Simulation summary

Compound	Symmetry	Functional	Remark	Result	experiment
monoclinic Tl₂Ge₂S₅	C2/c, monoclinic	r²SCAN+rVV10	-	E_above_hull 0.0 meV atom⁻¹; E_coh 3.62 eV/atom; theoretical density 5.06 g cm⁻³; ΔHf (incl. SOC) -0.451 eV/atom	Tl2Ge2S5 (monoclinic): density = 5.03 g/cm³ (X-ray density)
rhombohedral AgMnSe₂	R3m, rhombohedral	r²SCAN	metallic, and in good metals electrons carry most of the heat	K/μ 5.22; speed of longitudinal sound waves 3.60 km s⁻¹; transverse acoustic velocity 1.41 km s⁻¹; average sound velocity 1.59 km s⁻¹; θ_Debye 170 K; κph,min 0.46 W/m·K	-
orthorhombic Fr₂CrSe₂	Ibam, orthorhombic	r²SCAN+rVV10	-	c-axis hole effective mass 3.8 m₀; m*h,a 9.7 m₀	-
EuAsO2Cl	P21/m	r²SCAN	-	E_f -2.13 eV/atom	-
orthorhombic La₃Ni₂Ge₇	Cmmm, orthorhombic	r²SCAN	-	interband contribution to ε2 at 0.5 eV 66; interband contribution to ε2 at 0.75 eV 44; interband contribution to ε2 at 1 eV 42; interband contribution to ε2 at 1.25 eV 38; interband contribution to ε2 at 1.5 eV 33; interband contribution to ε2 at 2 eV 20	-
orthorhombic CrFe₂C	Pnma, orthorhombic	r²SCAN	-	volume magnetization μ0M 0.59 T; spin polarization at the Fermi level -79 %	-
cubic TmIr₂	Fd3̄m, cubic	r²SCAN	-	⟨q_Bader⟩(Tm) 1.67 e; ⟨q_Bader⟩(Ir) -0.84 e	-
MgSc2S4	Fd-3m	r²SCAN + SOC	-	valence-band ΔSO 0.092 eV; valence-band spin splitting Δv 0.00 meV; VB spin-splitting coefficient α 0.00 eV Å; conduction band spin-splitting energy 0.00 meV; spin-splitting coefficient α for conduction electrons 0.00 eV Å	-
rhombohedral CoFe₃Sb₂(PO₄)₆	R3, rhombohedral	r²SCAN+U	-	magnetization M 0.03 μB per atom	-
monoclinic Cs₂NbCl₂F₄	C2/m, monoclinic	r²SCAN+rVV10	-	E_above_hull 35 meV atom⁻¹; E_coh 4.49 eV/atom; theoretical density 4.00 g cm⁻³	-
rhombohedral Sc₃WFe₈	R3m, rhombohedral	r²SCAN	-	average QTAIM atomic volume of Sc 10.6 Å³; average QTAIM atomic volume of W 19.9 Å³; average QTAIM atomic volume of Fe 14.6 Å³	-
triclinic Ni₇PdPt₃	P1, triclinic	r²SCAN	-	⟨q_Bader⟩(Ni) 0.26 e; ⟨q_Bader⟩(Pd) -0.22 e; ⟨q_Bader⟩(Pt) -0.53 e	-
orthorhombic CaP₃O₉	C222₁, orthorhombic	r²SCAN	-	stiffness matrix element C44 12.7 GPa; stiffness matrix element C55 24.5 GPa; stiffness matrix element C66 22.9 GPa	-
Dy3Mn3Ga2Si	P-62m	r²SCAN	-	E_f -0.55 eV/atom	-
hexagonal Sr₂Zn₂Sb₂O	P6₃/mmc, hexagonal	r²SCAN	-	modulus of elasticity in shear 34.6 GPa; modulus of elasticity 85.7 GPa; Poisson ratio 0.24; theoretical density 5.55 g cm⁻³; bulk modulus B 54.1 GPa; universal elastic anisotropy (AU) 0.09	-
trigonal KLaMo₂O₈	P3̄m1, trigonal	r²SCAN	-	conduction-band effective mass parallel to the ab plane 1.5 m₀; electron effective mass along [001] 22 m₀	-
orthorhombic FrZn₂HP₂O₈	Cmce, orthorhombic	r²SCAN	-	E_f -2.14 eV/atom	-
Zr2Ni2Zn	Immm	r²SCAN	-	interband contribution to ε2 at 0.5 eV 61; interband contribution to ε2 at 0.75 eV 49; interband contribution to ε2 at 1 eV 41; interband contribution to ε2 at 1.25 eV 34; interband contribution to ε2 at 1.5 eV 28; interband contribution to ε2 at 2 eV 18	-
rhombohedral Sr₂Pd₃Cu	R3̄m, rhombohedral	r²SCAN	-	lightness (L*) 79; a* -3; b* (CIELAB color) 6; C* 6	-
tetragonal Pd₅Cu₄Ga	P4/mmm, tetragonal	r²SCAN	-	average interband ε₂ between 800 and 2500 nm 37	-
monoclinic BaLaGaS₄	P2₁/m, monoclinic	r²SCAN+rVV10	-	Ga–S nearest-neighbor distance 2.25 Å; La–S nearest-neighbor distance 2.90 Å; Ba–S nearest-neighbor distance 3.09 Å	-
tetragonal Ca₂CoRu₃Ge₄	P4̄m2, tetragonal	r²SCAN	-	⟨q_Bader⟩(Ca) 1.43 e; ⟨q_Bader⟩(Co) -0.17 e; ⟨q_Bader⟩(Ru) -0.56 e; ⟨q_Bader⟩(Ge) -0.25 e	-
hexagonal HoV₆Sn₆	P6/mmm, hexagonal	r²SCAN	-	stiffness matrix element C11 254 GPa; stiffness matrix element C12 75.1 GPa; stiffness matrix element C13 59.9 GPa; stiffness matrix element C33 268 GPa; stiffness matrix element C44 80.2 GPa	-
orthorhombic CaCuScTe₃	Cmcm, orthorhombic	r²SCAN+rVV10	-	electron DOS mass mde 0.91 m₀; NC (300 K) 2.2e+19 per cm³; energy separation to the next conduction band 0.09 eV; effective mass of holes 0.47 m₀; density of states effective mass of holes 0.85 m₀; effective DOS Nv (T = 300 K) 2e+19 per cm³	-